r2SCAN+rVV10 gives Hg₂AgBSe₄ (#121) a density ρ of 7.30 g/cc, an E_hull (compound itself excluded from the hull) of 40 meV per atom and an atomization energy per atom of 2.89 eV/atom.

r2SCAN meta-GGA predicts that AlCu₃Ca₄ (#25) has a density ρ of 3.15 g/cc, an E_hull (compound itself excluded from the hull) of 55 meV per atom, an atomization energy per atom of 3.07 eV/atom and a DOS at EF of 0.62 per eV per atom.

r2SCAN meta-GGA predicts that W₇NbRh₁₆O₄₈ (#69) has a density ρ of 8.10 g/cc, an E_hull (compound itself excluded from the hull) of 2 meV per atom, an atomization energy per atom of 5.50 eV/atom and a DOS at EF of 0.23 per eV per atom.

r2SCAN meta-GGA predicts that NbMnCl₆ (#163) has a density ρ of 2.80 g/cc, an E_hull (compound itself excluded from the hull) of 31 meV per atom and an atomization energy per atom of 3.71 eV/atom.

r2SCAN+rVV10 gives Ni2Zn3Ge (Fd-3m) a density ρ of 8.34 g/cc, an E_hull (compound itself excluded from the hull) of 13 meV per atom, an atomization energy per atom of 3.38 eV/atom and a DOS at EF of 0.31 per eV per atom. Experimentally, Ni2Zn3Ge (Fd-3m) has a density of 7.96 g/cm³ (Ni2SiZn3 type, X-ray density, X-ray diffraction).

r2SCAN+rVV10 predicts that Sc2NiAl4Si2 (I4/mmm) has a density ρ of 3.53 g/cc, an E_hull (compound itself excluded from the hull) of 7 meV per atom, an atomization energy per atom of 4.82 eV/atom and a DOS at EF of 0.32 per eV per atom.

r2SCAN+rVV10 gives MgHg4In2Te8 (I-4m2) a density ρ of 6.65 g/cc, an E_hull (compound itself excluded from the hull) of 4 meV per atom and an atomization energy per atom of 2.38 eV/atom.

r2SCAN+rVV10 predicts that InBiO₄ (#65) has a density ρ of 8.09 g/cc, an E_hull (compound itself excluded from the hull) of 24 meV per atom and an atomization energy per atom of 4.10 eV/atom.

r2SCAN meta-GGA gives Pt₂Ir (#164) a density ρ of 21.61 g/cc, an E_hull (compound itself excluded from the hull) of 62 meV per atom, an atomization energy per atom of 6.10 eV/atom and a DOS at EF of 1.46 per eV per atom.

r2SCAN+D4 gives HfTe3 (P21/m) a density ρ of 7.90 g/cc, an E_hull (compound itself excluded from the hull) of 22 meV per atom and a DOS at EF of 0.31 per eV per atom.

r2SCAN+rVV10 predicts that RbNd2AgS4 (Cmcm) has a density ρ of 4.85 g/cc and an E_hull (compound itself excluded from the hull) of 0 meV per atom.

r2SCAN meta-GGA gives Y3ScO6 (R-3) a density ρ of 4.80 g/cc, an E_hull (compound itself excluded from the hull) of -5 meV per atom and an atomization energy per atom of 7.22 eV/atom.

DFT (PBEsol) gives W₃Ta₄Ti (#47) a density ρ of 16.52 g/cc, an E_hull (compound itself excluded from the hull) of 18 meV per atom and a DOS at EF of 0.89 per eV per atom.

r2SCAN meta-GGA predicts that ScRbS₂ (#166) has a density ρ of 3.32 g/cc, an E_hull (compound itself excluded from the hull) of -44 meV per atom and an atomization energy per atom of 4.67 eV/atom.

r2SCAN+rVV10 predicts that BiAgF₄ (#123) has a density ρ of 7.28 g/cc, an E_hull (compound itself excluded from the hull) of 33 meV per atom and an atomization energy per atom of 3.69 eV/atom.

r2SCAN+rVV10 gives Ti₂Sm₂O₇ (#227) a density ρ of 6.34 g/cc and an E_hull (compound itself excluded from the hull) of 28 meV per atom.

r2SCAN+U gives Co₂Li₄Si₃O₁₀ (#15) a density ρ of 3.18 g/cc and an E_hull (compound itself excluded from the hull) of 35 meV per atom.

r2SCAN meta-GGA predicts that Ba₂TeBr₂ (#62) has a density ρ of 4.71 g/cc, an E_hull (compound itself excluded from the hull) of 73 meV per atom and an atomization energy per atom of 4.10 eV/atom.

r2SCAN meta-GGA predicts that V₆Ti₃₀C₃₆O (#8) (no spin) has a density ρ of 5.05 g/cc, an atomization energy per atom of 7.02 eV/atom and a DOS at EF of 0.26 per eV per atom.

r2SCAN+rVV10 predicts that tetragonal tungsten bronze Nb₅Ba₃O₁₅ has a density ρ of 5.86 g/cc, an E_hull (compound itself excluded from the hull) of 1 meV per atom, an atomization energy per atom of 6.80 eV/atom and a DOS at EF of 0.11 per eV per atom.

r2SCAN meta-GGA gives La3YO6 (R-3) a density ρ of 5.71 g/cc, an E_hull (compound itself excluded from the hull) of 3 meV per atom and an atomization energy per atom of 7.02 eV/atom.

r2SCAN meta-GGA predicts that Ba3Nb4O13 (C2/c) has a density ρ of 4.20 g/cc, an E_hull (compound itself excluded from the hull) of 150 meV per atom and an atomization energy per atom of 6.45 eV/atom.

r2SCAN meta-GGA predicts that TmMgIn (P-62m) has a density ρ of 6.96 g/cc, an E_hull (compound itself excluded from the hull) of -80 meV per atom and a DOS at EF of 0.13 per eV per atom.

r2SCAN meta-GGA predicts that MgAg₂GeSe₄ (#82) has a density ρ of 5.05 g/cc, an E_hull (compound itself excluded from the hull) of 11 meV per atom and an atomization energy per atom of 3.23 eV/atom.